Simulation summary

| compound | space group | system | theory | remark | result |
|---|---|---|---|---|---|
| Au2BrI | P42cm | sheet, 1 layer | optB88-vdW | - | orientationally averaged effective hole mass (harmonic average) 0.505 m_0 |
| Cd$_{5}$ZnS$_{2}$SeTe$_{3}$ | No. 8 | - | OFR2 | - | orientationally averaged effective hole mass (harmonic average) 0.210 m_0; mixing energy relative to Cd$_{6}$S$_{2}$SeTe$_{3}$ and Zn$_{6}$S$_{2}$SeTe$_{3}$ in the Cm structure 7.460 meV atom⁻¹ |
| Li2UBr6 | P-31c | - | rVV10 | not the ground state; doubtful | orientationally averaged effective hole mass (harmonic average) 8.248 m_0 |
| beta-Si3N4 | P63/m | - | r²SCAN | - | orientationally averaged effective hole mass (harmonic average) 0.997 m_0 |
| Cu$_{2}$TeBr$_{6}$ | No. 148 | - | rVV10 | doubtful | orientationally averaged effective hole mass (harmonic average) 1.986 m_0 |
| Li4SnO4 | Cmcm | - | DFT-LDA | - | orientationally averaged effective hole mass (harmonic average) 1.438 m_0 |
| yttrium orthoaluminate | No. 26 | - | r2SCAN+D3(BJ)-ATM | doubtful | orientationally averaged effective hole mass (harmonic average) 1.517 m_0 |
| Ga$_{2}$Mg$_{2}$S$_{2}$Se$_{3}$ | No. 164 | 2D form, 2-layer stack | TM | - | orientationally averaged effective hole mass (harmonic average) 0.396 m_0 |
| tin platinum selenide SnPt$_{2}$Se$_{6}$ | No. 162 | - | DFT-LDA | - | orientationally averaged effective hole mass (harmonic average) 0.717 m_0 |
| WSSe | No. 51 | - | r²SCAN | - | orientationally averaged effective hole mass (harmonic average) 0.755 m_0 |
| LiSbO2 | P4/nmm | - | GGA-PBEsol | - | orientationally averaged effective hole mass (harmonic average) 0.406 m_0 |
| Mg$_{5}$SeS$_{3}$Te | No. 8 | - | r²SCAN | - | orientationally averaged effective hole mass (harmonic average) 0.869 m_0; mixing energy relative to Mg$_{5}$Se$_{4}$Te and Mg$_{5}$S$_{4}$Te in the I4/m structure 4.263 meV atom⁻¹ |
| Mo$_{2}$SeTe$_{3}$ | No. 10 | 2D form, 4-layer stack | r2SCAN+rVV10 | - | orientationally averaged effective hole mass (harmonic average) 2.082 m_0 |
| Ba$_{4}$SbBr$_{5}$ | No. 12 | - | GGA-PBEsol | doubtful | orientationally averaged effective hole mass (harmonic average) 1.549 m_0 |
| Hf$_{2}$S$_{3}$Se | No. 6 | 2D form, 1 layer thick | r2SCAN+D3(BJ) | doubtful: two programs disagree under rVV10 | orientationally averaged effective hole mass (harmonic average) 0.239 m_0 |
| NbTl$_{2}$CsTe$_{3}$Se | No. 8 | - | GGA-PBEsol | - | orientationally averaged effective hole mass (harmonic average) 0.418 m_0; mixing energy relative to CsTl$_{2}$NbTe$_{4}$ and CsTl$_{2}$NbSe$_{4}$ in the I$\bar{4}$2m structure -4.628 meV atom⁻¹ |